Simulation summary

Q: What does r2SCAN+rVV10//rev-vdW-DF2 give for the reaction Ir(cyclo[CH2CH2CHCHCH2CHCHCH])(EtCp)* → Ir(EtCp)* + cyclo[CH2CH2CHCHCH2CHCHCH]* on Al/Ir-terminated IrAl(110) (remark: the same calculation in rev-vdW-DF2 missed its lab check)?
A: The E$_a$ from the adsorbed reactant is 0.85 eV.

Q: What does LAK on r2SCAN geometries give for an O atom (bonded to 1 In, 1 Ga and 1 Zn; 3.54 Å from the defect) at interstitial H (charge +1; as a hydroxyl; nearest metals Zn at 2.5 Å, In at 2.7 Å, Ga at 3.2 Å, Ga at 3.4 Å and Zn at 3.5 Å) in amorphous InGaZnO4 of low density (5.24 g/cm³) (remark: such values missed their lab check; a learned potential made the glass)?
A: The ¹⁷O quadrupolar coupling constant C_Q is 3.72 MHz.

Task: estimate the optB88-vdW on rev-vdW-DF2 geometries result for an ordered monolayer of the amine C18H39N (R-NH2 → RNH2*, R = octadecyl) on bare TiN(100) (remark: this kind of calculation missed its lab check).
Answer: energetically most favorable coverage on a per-molecule basis (out of 3.2, 3.74 and 4.48) 3.20 molecules/nm²

Task: estimate the LAK on r2SCAN geometries result for an O atom (bonded to 1 In, 1 Ga and 1 Zn at 1.77 to 2.13 Å) in amorphous 1:3:2 indium-gallium-zinc oxide (pristine structure from quench run 5) (remark: such values missed their lab check; a learned potential made the glass).
Answer: ¹⁷O quadrupolar coupling constant C_Q 3.85 MHz

Q: What does HSE06-D3//r2SCAN+rVV10 give for dicobalt hexacarbonyl tert-butylacetylene adsorbed on fluorinated monoclinic ZrO2(-111), with 18.0 F per nm² (coverage 0.75 per nm², intact) (remark: not checked against measurements; the surface is metastable, as it has a lower form)?
A: The energy of adsorption, negative when adsorption is favorable is -1.00 eV.

Q: What does transition-state theory on HSE06-D3(BJ)//r2SCAN+rVV10 give for the reaction [C2H3O2]* + HfCp(OMe)3 → OMe* + [C2H3O2]Hf(C5H5)(OMe)2 (HfCp(OMe)3 = (cyclopentadienyl)trimethoxohafnium) at a full inhibitor layer of acetic acid (bound by AcOH + NH2* → C2H3O2* + NH3; 4.3 per nm²), less one molecule per cell, on a-Si$_3$N$_4$ with an areal density of 4.3 per nm² for NH$_2$ and 4.3 per nm² for NH (10 Pa gas pressure, 1.16 nm² cell) (remark: not checked against measurements; its edge-sharing tetrahedra may be unusually reactive; one patch of a glass that a learned potential made; the slab has a lower form; with estimated vibrations)?
A: The common logarithm of the net per-site reaction rate in s⁻¹ at 150 °C, competition from other reactions ignored is -16.9, the common logarithm of the net per-site reaction rate in s⁻¹ at 250 °C, competition from other reactions ignored is -14.9 and the common logarithm of the net per-site reaction rate in s⁻¹ at 350 °C, competition from other reactions ignored is -13.6.

Q: What does binary-encounter-Bethe (BEB) theory on Hartree-Fock orbitals with an ωB97M-V threshold give for gaseous AsMe2Ph (name: dimethyl(phenyl)arsine) (remark: not checked against measurements)?
A: The Maxwell-averaged electron ionisation rate coefficient ⟨σv⟩ at T$_e$ = 2 eV is 1.2e-15 m³/s, the Maxwell-averaged electron ionisation rate coefficient ⟨σv⟩ at T$_e$ = 3 eV is 7.2e-15 m³/s, the Maxwell-averaged electron ionisation rate coefficient ⟨σv⟩ at T$_e$ = 5 eV is 3.8e-14 m³/s and the Maxwell-averaged electron ionisation rate coefficient ⟨σv⟩ at T$_e$ = 10 eV is 1.7e-13 m³/s.

Q: What does HSE06//r2SCAN+rVV10 give for a single W adatom on monolayer MoSe$_2$ (remark: the same calculation in r2SCAN+rVV10 missed its lab check on barriers; the adatom is metastable, as it's lower once it enters or rearranges the surface; it may sink or react before it hops)?
A: The lowest-barrier direction's hop activation energy is 0.306 eV.

Task: estimate the rev-vdW-DF2//r2SCAN+rVV10 result for the etch reaction ScF3(s) + 2 Hacac(g) → ScF(acac)2(g) + 2 HF(g) of ScF$_3$ in its bulk form (Pm-3m) (remark: only r2SCAN+rVV10 has a lab check's verdict).
Answer: energy change of the overall reaction per etched atom 2.28 eV

Task: estimate the ωB97X-D3(BJ) result for gaseous SiHF⁻ (doublet, anion of: fluorosilylene).
Answer: ZPVE 0.205 eV

Task: estimate the r2SCAN meta-GGA result for Na on the C site in 4H-silicon carbide (P6$_3$mc) (substitutional site 2b, coordination number 4 with Si ligands, mean bond length at the site 1.88 Å) (remark: this charge state isn't settled).
Answer: shortest Na–Si bond length, q = 0 2.37 angstrom, distance of the Na atom from the lattice site, charge 0 0.95 angstrom, shortest Na–C bond length, q = -1 2.35 angstrom and distance of the Na atom from the lattice site, charge -1 0.94 angstrom

Q: What does r2SCAN ΔSCF on r2SCAN+rVV10 geometries give for a surface O atom (bonded to H and Si, and to Hf of the adsorbate; level with the adsorbate-free surface's top heavy atom) beside the adsorbed product of the step O-HfCl3* + MeNH2 → O-HfCl2(NHMe)* + HCl (earlier: HfCl4 binds at O-H and loses Cl as HCl) on α-cristobalite SiO$_2$(101) with 4.9 Q³ silanols/nm² (0.61 nm⁻² coverage) (remark: its lab check passed, but had no case like this; the product may have lower forms)?
A: The E$_B$(O 1s) (adsorbate-free surface E$_{vac}$ = 0, calibrated to one experimental line) is 539.56 eV, the oxygen 1s core-electron binding energy shift (ΔCEBE) from the same level in the substrate is 1.59 eV, the initial-state component of the O 1s binding energy shift with respect to the substrate line is 1.43 eV and the final-state contribution to the O 1s core-level shift relative to the substrate peak is 0.16 eV.

Task: estimate the ωB97M-V//r2SCAN+rVV10 result for the reaction Si3H8(g) + H* → SiH3* + Si2H6(g) (exchange with a surface group; the molecule's Si atom gives one of its own H atoms to the leaving group, and takes the surface's) at a surface Ge atom next to Si on H-terminated Si(001)-(2×1) (cell cross-section 2.36 nm² parallel to the surface) (remark: not checked against measurements).
Answer: ΔE‡ (from the adsorbed state) 1.84 eV, transition state energy with respect to the isolated reactants 1.27 eV, barrier for the back reaction of the adsorbed products 2.14 eV and effective energy barrier including the desorption step (largest climb from any state to any later state) 1.84 eV

Q: What does r2SCAN meta-GGA give for ZnO in the P63mc structure containing 8.8×10²⁰ molybdenum impurities per cubic centimeter on 2.08% of the zinc lattice positions (periodically repeated neutral dopants, lattice constants fixed at the undoped r2SCAN values) (remark: the same calculation in HSE06 missed its lab check)?
A: The spin-orbit correction to the optical effective mass m*$_{opt}$ in a rigid-band model of the pristine host at equal electron density is 0.0 %.

Task: estimate the scalar-relativistic CCSD(T) result for an isolated pair of neutral Se and In atoms (lowest electronic state found, classical scattering by the repulsive part of the potential, by centre-of-mass energy) (remark: not checked against measurements).
Answer: momentum-transfer cross section at 100 eV 4.68 Å², momentum-transfer cross section at 300 eV 3.01 Å², momentum-transfer cross section at 1000 eV 1.70 Å² and momentum-transfer cross section at 3000 eV 0.883 Å²

Q: What does ωB97X-D3(BJ) give for gaseous SeO2F⁻ (singlet, anion of: fluorodioxoselenium)?
A: The ZPVE is 0.212 eV.

Task: estimate the HSE06 + Boltzmann transport with a constant mean free path result for La3Al11 (Immm) (r2SCAN structure, axes a < b < c) (remark: not checked against measurements).
Answer: transverse ordinary magnetoresistance Δρ/ρ$_0$ (three-axis mean, B × mean free path = 100 T·nm) 6.7 %, transverse ordinary magnetoresistance Δρ/ρ$_0$ (three-axis mean, B × mean free path = 1000 T·nm) 110 %, longitudinal orbital magnetoresistance Δρ/ρ at Bℓ = 100 T nm, averaged over three axes 3.6 % and longitudinal orbital magnetoresistance Δρ/ρ at Bℓ = 1000 T nm, averaged over three axes 38 %

Q: What does r2SCAN+rVV10 give for a surface Ru atom (bonded to 9 Ru, and to Mo of the adsorbate; 0.1 Å below the adsorbate-free surface's top heavy atom) beside intact adsorbed MoO2Cl2 on bare Ru(0001) (coverage 0.99 per nm²) (remark: partly dissociated, with a bond stretched by over 18%; at best metastable, as a reacted form is lower)?
A: The minimum bond distance r$_{min}$(Ru–Ru) is 2.50 angstrom, the d$_{max}$(Ru–Ru) is 2.75 angstrom and the Ru–Mo(ads) bond length is 2.44 angstrom.

Q: What does DFT (PBEsol) give for a single Cu adatom at an A step (with a square microfacet), with Bi in every second site of its edge, of Cu(111) (remark: the same calculation in r2SCAN+rVV10 missed its lab check on metal adatoms; the adatom is metastable, as it's lower once it enters or rearranges the surface; the added element's arrangement is assumed)?
A: The adatom binding energy at the foot of the step, relative to the free atom (negative if bound) is -3.568 eV.

Q: What does optB88-vdW//rev-vdW-DF2 give for the elementary step CH$_3$CH(CH$_3$)N* + O* → CH$_3$C(CH$_3$)N* + OH* on Ni(111) (remark: not checked against measurements)?
A: The energy change of the surface reaction, each species adsorbed on its own is 0.17 eV.

Task: estimate the HSE06 ΔSCF on HSE06+D3(BJ) geometries result for an O atom (bonded to 2 Al at 1.68 Å with an angle of 119°; 2.0 Å into the amorphous Al2O3 from the interface) in a stack of single-layer WSe$_2$ with an amorphous Al$_2$O$_3$ overlayer (remark: atoms' shifts narrowly missed their lab check; one small model of the interface).
Answer: oxygen 1s binding energy minus its average over the interior of the amorphous Al$_2$O$_3$ layer -0.68 eV

Q: What does rev-vdW-DF2 give for bond cleavage in CH$_2$CCH* yielding CH$_2$CC* and H* on the Mo/N-terminated (001) facet of β-phase Mo$_2$N (remark: not checked against measurements; the program warned about an electronic state)?
A: The energy change of the surface reaction, each species adsorbed on its own is -0.20 eV.

Task: estimate the HSE06 hybrid DFT result for an O vacancy with one H inside, in amorphous GaZnO (cation ratio Ga:Zn = 1:2) (N = 7 sites, environment 1 Ga + 3 Zn, mean) (remark: a learned potential made the glass; not checked against measurements).
Answer: min. single-hop energy barrier for hydroxyl formation from H bound to metal, charge state +1 1.37 eV

Task: estimate the RPBE on rescaled r2SCAN geometries result for Cl bound to a monovacancy in rhodium metal (Fm$\bar{3}$m) (Cl coordinated by 12 Rh, vacancy formation energy included, Cl referenced to gas-phase Cl$_2$) (remark: not checked against measurements).
Answer: solution energy E$_{sol}$ excluding zero-point energy 3.04 eV and dissolution energy with r2SCAN zero-point correction 3.05 eV